a Si vacancy near the interface of Al2O3 on 4H-SiC(0001), 3.3 Å into the 4H-SiC from interface 1, the Si face, (0001), of 4H-SiC against Al2O3, at a site bonded to 4 C; TASK (remark: one site in one model; shallow levels aren't counted; the defect moves or rebonds away from this site); favored charge state with the Fermi energy at the 4H-SiC VBM 2 e; stable charge state at the CBM of 4H-SiC -4 e
Si dangling bond (backed by three C) with N in place of the Si near the interface of SiO2 on the polar faces of 4H-SiC (model 3), depth 0.7 Å in the 4H-SiC, SiO2 on Si-face (0001), interface 1; TASK (remark: one site in one model; shallow levels aren't counted); favored charge state with the Fermi energy at the 4H-SiC VBM 1 e; stable charge state at the CBM of 4H-SiC -1 e